Calculated properties

Crystal  Space group  System  Functional  Remark  Segregation energy (on the site nearest the fault plane, negative if bound) [eV]
tungsten  Im-3m, No. 229  Cr substituting for W at the unstable stacking fault for 1/2[11-1] slip on (112)  r2SCAN  not checked against measurements  -0.262
MoSi2  I4/mmm  B on Si's site at the stacking fault on (110), with a shift of 1/4[1-11]  r2SCAN  not checked against measurements  -0.231